Calculated properties

Calculations on B in place of Ge or Si at the interface of Si on Si0.75Ge0.25(001) (1.66×10¹⁴ per cm²) with r2SCAN (remark: the alloy is an ordered stand-in) yield a relative energy (Si site in bulk-like Si₀.₇₅Ge₀.₂₅ vs. main interface site) of 0.01 eV, a relative energy (Ge site in bulk-like Si₀.₇₅Ge₀.₂₅ vs. main interface site) of 0.01 eV, an energy change on moving the dopant from the main interface site to the Ge site in the sixth atomic layer on the Si₀.₇₅Ge₀.₂₅ side of 0.02 eV, an energy relative to the main interface site (Si site, third atomic layer of Si₀.₇₅Ge₀.₂₅) of 0.00 eV, an energy at the Si site in the second atomic layer of Si₀.₇₅Ge₀.₂₅ relative to the main interface site of 0.01 eV and an energy with respect to the main interfacial site when replacing silicon in the first atomic layer of Si₀.₇₅Ge₀.₂₅ of 0.06 eV.
With HSE06, we obtain for interstitial O at the NiSi₀.₅Ge₀.₅(010)/Si₀.₅Ge₀.₅(001) interface (1.62×10¹⁴ atoms/cm²) (remark: another sort of site lies lower; an idealized interface; the same calculation in r2SCAN failed its lab check) an energy of the interstitial configuration in the interior of the Si₀.₅Ge₀.₅ layer, measured from the primary interface site of 0.35 eV, a relative energy of the interface interstitial (main interface site as zero) of 0.00 eV and an energy of the interstitial configuration in the interior of the NiSi₀.₅Ge₀.₅ layer, measured from the primary interface site of 3.02 eV.
With r2SCAN, we obtain for Si→S substitution at the WSi₂(110)/Si(001) junction interface (1.12×10¹⁴ atoms/cm²) (remark: an idealized interface; this method failed its lab check) a relative energy (Si site in bulk-like WSi₂ vs. main interface site) of 2.62 eV.
With HSE06, we obtain for TiGe₂(010)/Ge(001) interface with Pt substituted for Ti (1.24×10¹⁴ atoms/cm²) (remark: another sort of site lies lower; the contact is strongly strained; an idealized interface; the same calculation in r2SCAN failed its lab check) a relative energy of the interface interstitial (main interface site as zero) of -0.01 eV, an energy with respect to the main interfacial site when replacing titanium in the first atomic layer of TiGe₂ of 0.00 eV and a relative energy (Ti site in bulk-like TiGe₂ vs. main interface site) of 1.75 eV.
With r2SCAN, we obtain for Sb in place of Ge or Si at the interface of SiO2 on Si0.75Ge0.25(001) (1.66×10¹⁴ per cm²) (remark: energies inside the oxide are probably several eV too high; an idealized interface; this method failed its lab check) a relative energy (Si site in bulk-like SiO₂ vs. main interface site) of 5.24 eV and a relative energy (O site in bulk-like SiO₂ vs. main interface site) of 0.71 eV.
Calculations on Be_Ge or Be_Si at the interface between Si and the Si₀.₇₅Ge₀.₂₅(001) substrate (1.66×10¹⁴ atoms/cm²) with HSE06 (remark: the alloy is an ordered stand-in) yield a relative energy (Si site in bulk-like Si₀.₇₅Ge₀.₂₅ vs. main interface site) of 0.00 eV, an energy relative to the main interface site (Si site, third atomic layer of Si₀.₇₅Ge₀.₂₅) of 0.00 eV, an energy at the Si site in the second atomic layer of Si₀.₇₅Ge₀.₂₅ relative to the main interface site of 0.02 eV and an energy difference ΔE for Si-site substitution in bulk-like Si, measured from the main interface site of 0.31 eV.
Calculations on C54-TiSi₂(010)/Si(001) interface with interstitial Cl (1.35×10¹⁴ atoms/cm²) with HSE06 (remark: another sort of site lies lower; the contact is strongly strained; this method puts another site lower; a lone dopant may differ; an idealized interface; the same calculation in r2SCAN failed its lab check) yield a ΔE (main interface site → interstitial site in Si interior) of 2.10 eV, a relative energy of the interface interstitial (main interface site as zero) of -0.07 eV, a relative energy when substituting for Si in the first Si atomic layer (main interface site = 0) of -0.58 eV and a ΔE of the interstitial in bulk C54 TiSi₂, referenced to the main interface site of 3.37 eV.
Calculations on Ga in place of Ge or Si at the interface of Si0.5Ge0.5 on Si(110) (1.19×10¹⁴ per cm²) with HSE06 (remark: the alloy is an ordered stand-in) yield an energy difference ΔE for Si-site substitution in bulk-like Si, measured from the main interface site of 0.29 eV, an energy at the Si site in the second atomic layer of Si₀.₅Ge₀.₅ relative to the main interface site of 0.00 eV, an energy at the Ge site in the second atomic layer of Si₀.₅Ge₀.₅ relative to the main interface site of 0.04 eV and a relative energy (Si site in bulk-like Si₀.₅Ge₀.₅ vs. main interface site) of -0.04 eV.
Calculations on F as an interstitial at the interface of SiO2 on Si(110), abrupt model (1.59×10¹⁴ per cm²) with r2SCAN (remark: another sort of site lies lower; energies inside the insulator are largely the cost of charging the slab; an idealized interface; this method failed its lab check) yield a ΔE (main interface site → interstitial site in Si interior) of 1.22 eV, a relative energy of the interface interstitial (main interface site as zero) of 0.00 eV, an interface O-site substitution energy relative to the main interface site of -1.31 eV, an energy of the interstitial configuration in the interior of the SiO₂ layer, measured from the primary interface site of 2.31 eV and a relative energy (O site in bulk-like SiO₂ vs. main interface site) of 1.85 eV.
Calculations on substitutional Sn on the Ga or In site at the In₀.₅Ga₀.₅P/GaAs(001) heterointerface (1.56×10¹⁴ atoms/cm²) with r2SCAN yield a relative energy (Ga site in bulk-like GaAs vs. main interface site) of 0.07 eV, an energy on the Ga site in the eighth atomic layer of GaAs relative to the main interface site of 0.06 eV, a ΔE vs. main interface site (Ga site, GaAs atomic layer 4) of 0.02 eV, an energy at the Ga site in the second atomic layer of GaAs relative to the main interface site of 0.00 eV, an energy with respect to the main interfacial site when replacing indium in the first atomic layer of In₀.₅Ga₀.₅P of 0.09 eV and an energy with respect to the main interfacial site when replacing gallium in the first atomic layer of In₀.₅Ga₀.₅P of 0.08 eV.
With r2SCAN, we obtain for interstitial Cu at the Si/Si₀.₇₅Ge₀.₂₅(001) interface (1.66×10¹⁴ atoms/cm²) (remark: the alloy is an ordered stand-in) an energy of the interstitial configuration in the interior of the Si₀.₇₅Ge₀.₂₅ layer, measured from the primary interface site of 0.09 eV, a relative energy of the interface interstitial (main interface site as zero) of 0.00 eV and a ΔE (main interface site → interstitial site in Si interior) of 0.02 eV.
With r2SCAN, we obtain for Se in place of Sb at the interface of InAs on GaSb(001) (1.33×10¹⁴ per cm²) a relative energy (Sb site in bulk-like GaSb vs. main interface site) of 0.26 eV, an energy at the Sb site in the seventh atomic layer of GaSb relative to the main interface site of 0.26 eV, an energy relative to the main interface site (Sb site, third atomic layer of GaSb) of 0.23 eV and an energy with respect to the main interfacial site when replacing antimony in the first atomic layer of GaSb of 0.00 eV.